{"formula": "Sr3IrO6", "sg": "P21/c", "xc": "r²SCAN", "elongation of the equilibrium crystal habit": 1.02, "proportion of the equilibrium particle surface occupied by the dominant facet type [%]": 23, "area-averaged γ of the equilibrium crystal shape (ECS) [J m-2]": 1.12, "nanoparticle formation energy (size 5 nm) [eV atom⁻¹]": -2.161, "degree of sphericity of the equilibrium crystal habit": 0.94}
{"formula": "Ba12Ga3O4", "sg": "Im-3", "xc": "r2SCAN+rVV10", "elongation of the equilibrium crystal habit": 1, "equilibrium morphology flatness": 1, "area-averaged γ of the equilibrium crystal shape (ECS) [J m-2]": 0.49, "nanoparticle formation energy (size 5 nm) [eV atom⁻¹]": -1.211}
{"formula": "Sm4IrGa12", "sg": "Im-3m", "xc": "r²SCAN", "elongation of the equilibrium crystal habit": 1, "equilibrium morphology flatness": 1, "area-averaged γ of the equilibrium crystal shape (ECS) [J m-2]": 1.22, "nanoparticle formation energy (size 5 nm) [eV atom⁻¹]": -0.494, "degree of sphericity of the equilibrium crystal habit": 0.98, "{100} Wulff area fraction [%]": 20}
{"formula": "Zr3CoAs2", "sg": "Pnma", "xc": "r²SCAN", "elongation of the equilibrium crystal habit": 1.03, "equilibrium morphology flatness": 1.05, "area-averaged γ of the equilibrium crystal shape (ECS) [J m-2]": 1.61, "nanoparticle formation energy (size 5 nm) [eV atom⁻¹]": -0.744, "degree of sphericity of the equilibrium crystal habit": 0.94}
{"formula": "Ti19N20", "sg": "P-1", "xc": "r²SCAN", "elongation of the equilibrium crystal habit": 1, "equilibrium morphology flatness": 1, "proportion of the equilibrium particle surface occupied by the dominant facet type [%]": 33, "area-averaged γ of the equilibrium crystal shape (ECS) [J m-2]": 1.50, "nanoparticle formation energy (size 5 nm) [eV atom⁻¹]": -1.783, "degree of sphericity of the equilibrium crystal habit": 0.81}
{"formula": "Sr5Pt2CuAgSb4Cl2", "sg": "P3m1", "xc": "r2SCAN+rVV10", "remark": "with most of the surface rearranged", "elongation of the equilibrium crystal habit": 1, "equilibrium morphology flatness": 1.67, "proportion of the equilibrium particle surface occupied by the dominant facet type [%]": 32, "area-averaged γ of the equilibrium crystal shape (ECS) [J m-2]": 0.53, "nanoparticle formation energy (size 5 nm) [eV atom⁻¹]": -1.042, "degree of sphericity of the equilibrium crystal habit": 0.89}
{"formula": "Cs2Ca6Au2PbSb3", "sg": "P4mm", "xc": "r2SCAN+rVV10", "elongation of the equilibrium crystal habit": 1, "equilibrium morphology flatness": 2.9, "proportion of the equilibrium particle surface occupied by the dominant facet type [%]": 60, "area-averaged γ of the equilibrium crystal shape (ECS) [J m-2]": 0.35, "nanoparticle formation energy (size 5 nm) [eV atom⁻¹]": -0.748, "degree of sphericity of the equilibrium crystal habit": 0.75}
{"formula": "CaNi4O8", "sg": "R-3m", "xc": "r2SCAN+U+rVV10", "elongation of the equilibrium crystal habit": 1, "equilibrium morphology flatness": 1.07, "area-averaged γ of the equilibrium crystal shape (ECS) [J m-2]": 1.15, "nanoparticle formation energy (size 5 nm) [eV atom⁻¹]": -1.125, "degree of sphericity of the equilibrium crystal habit": 0.90}
{"formula": "CsAsS3", "sg": "P21", "xc": "r2SCAN+rVV10", "elongation of the equilibrium crystal habit": 1.14}
{"formula": "ThPt3", "sg": "P63/mmc", "xc": "r²SCAN", "elongation of the equilibrium crystal habit": 1, "equilibrium morphology flatness": 1.05, "proportion of the equilibrium particle surface occupied by the dominant facet type [%]": 32, "area-averaged γ of the equilibrium crystal shape (ECS) [J m-2]": 1.56, "nanoparticle formation energy (size 5 nm) [eV atom⁻¹]": -0.919, "degree of sphericity of the equilibrium crystal habit": 0.94}
{"formula": "Be2B2O5", "sg": "Pbcn", "xc": "r²SCAN", "elongation of the equilibrium crystal habit": 1.48, "equilibrium morphology flatness": 1.5, "proportion of the equilibrium particle surface occupied by the dominant facet type [%]": 29, "area-averaged γ of the equilibrium crystal shape (ECS) [J m-2]": 0.70, "nanoparticle formation energy (size 5 nm) [eV atom⁻¹]": -2.622, "degree of sphericity of the equilibrium crystal habit": 0.85}
{"formula": "Ti7Ta2Sn2C6As2", "sg": "R-3m", "xc": "r²SCAN", "elongation of the equilibrium crystal habit": 1, "equilibrium morphology flatness": 2.19, "proportion of the equilibrium particle surface occupied by the dominant facet type [%]": 51, "area-averaged γ of the equilibrium crystal shape (ECS) [J m-2]": 1.08, "nanoparticle formation energy (size 5 nm) [eV atom⁻¹]": -0.694}
{"formula": "BaAg8S5", "sg": "P21/m", "xc": "r2SCAN+rVV10", "remark": "with most of the surface rearranged", "elongation of the equilibrium crystal habit": 1.07, "equilibrium morphology flatness": 1.02, "proportion of the equilibrium particle surface occupied by the dominant facet type [%]": 28, "area-averaged γ of the equilibrium crystal shape (ECS) [J m-2]": 0.61, "nanoparticle formation energy (size 5 nm) [eV atom⁻¹]": -0.371, "degree of sphericity of the equilibrium crystal habit": 0.94}
{"formula": "BaCu2O4", "sg": "Fmmm", "xc": "r2SCAN+U", "elongation of the equilibrium crystal habit": 1.89, "equilibrium morphology flatness": 1.52, "proportion of the equilibrium particle surface occupied by the dominant facet type [%]": 80, "area-averaged γ of the equilibrium crystal shape (ECS) [J m-2]": 0.50, "nanoparticle formation energy (size 5 nm) [eV atom⁻¹]": -1.341, "degree of sphericity of the equilibrium crystal habit": 0.74}
{"formula": "Sn3Sb4", "sg": "R-3m", "xc": "r2SCAN+rVV10", "elongation of the equilibrium crystal habit": 1, "equilibrium morphology flatness": 1.28, "proportion of the equilibrium particle surface occupied by the dominant facet type [%]": 26, "area-averaged γ of the equilibrium crystal shape (ECS) [J m-2]": 0.48, "nanoparticle formation energy (size 5 nm) [eV atom⁻¹]": 0.121, "degree of sphericity of the equilibrium crystal habit": 0.92}
{"formula": "Sc5CN4", "sg": "I4/m", "xc": "r²SCAN", "elongation of the equilibrium crystal habit": 1.06, "equilibrium morphology flatness": 1, "proportion of the equilibrium particle surface occupied by the dominant facet type [%]": 68, "area-averaged γ of the equilibrium crystal shape (ECS) [J m-2]": 1.36, "nanoparticle formation energy (size 5 nm) [eV atom⁻¹]": -1.616, "degree of sphericity of the equilibrium crystal habit": 0.81}